DFT results

r2SCAN+rVV10 gives the reaction SiH3CH3(g) → SiH3* + CH3* (dissociative adsorption) at two bonded surface atoms (bare Si and bare Si) on Si(110) surface with its remaining dangling bonds terminated by H (surface cell area 1.25 nm²) a change in activation energy on including ZPE, with the adsorbed state as the initial state of -0.04 eV, a ΔE_ZPE of the TS with respect to the separated reactants of 0.00 eV, a zero-point vibrational contribution to ΔE_ads in the pre-reaction state of 0.04 eV and a change in zero-point energy from the separated reactants to the product of 0.05 eV.